DFT results

γ-GdH3, V_Gd^0, gadolinium-rich, 24 atoms/cell
functional: PET-OMat-S (machine-learned potential)
formation enthalpy: 6.61 eV

MoCrPt14 (space group P4/mmm), neutral B interstitial, 32-atom cell, from the pure elements
functional: r2SCAN-L
remark: doubtful: it includes the strain energy of another functional's geometry
formation enthalpy: 0.60 eV

TaZnAl2 (space group P4/mmm, no. 123), Ta_Zn^0, 32 atoms per supercell, pure elements as reference
functional: BEEF-vdW
formation enthalpy: -0.07 eV

MgY2Ga2 (space group P4/mbm, no. 127), Y_Ga^0, 30 atoms per supercell, pure elements as reference
functional: PET-OMat-S (machine-learned potential)
formation enthalpy: 2.41 eV

AlSCl, V_S^0 in a sheet, 36 atoms per supercell, pure elements as reference
functional: r²SCAN
formation enthalpy: 4.50 eV

V4ZnC2S (space group P-6m2, no. 187), v_Zn^0, 32 atoms per supercell, pure elements as reference
functional: r2SCAN+rVV10
formation enthalpy: 2.31 eV

Pd5CuIn2 (space group Pbam, no. 55), V_Pd^0 (site 3 of 3), 32 atoms per supercell, pure elements as reference
functional: r2SCAN+SOC
remark: doubtful: it includes the strain energy of another functional's geometry
formation enthalpy: 1.37 eV

Mg2PdGa8 (space group P4/mmm, no. 123), V_Ga^0 (site 2 of 3), 33 atoms per supercell, pure elements as reference
functional: r²SCAN
formation enthalpy: 0.42 eV

Sc3Ir2NiSn3 (space group P31m), neutral Sc-on-Ir antisite, 27-atom cell, from the pure elements
functional: PBEsol
remark: doubtful
formation enthalpy: 2.04 eV

TiV2MoN4 (space group P3m1), neutral Ti vacancy, 32-atom cell, from the pure elements
functional: HSE06
remark: doubtful: it includes the strain energy of another functional's geometry
formation enthalpy: 2.92 eV

RuAg2Zn5 (space group Fmmm, no. 69), V_Ru^0, 32 atoms per supercell, pure elements as reference
functional: r2SCAN+SOC
remark: doubtful: it includes the strain energy of another functional's geometry
formation enthalpy: 0.83 eV

MgHf2O5 (space group Cmc21), neutral Hf-on-Mg antisite, 32-atom cell, from the pure elements
functional: HSE06
formation enthalpy: 2.21 eV